DFT results

PET-OMat-S (machine-learned potential) predicts that Hf4ZrAg5 (space group P4/mmm) has a softest optical mode frequency at q = 0 (negative if unstable) of 33.87 cm-1.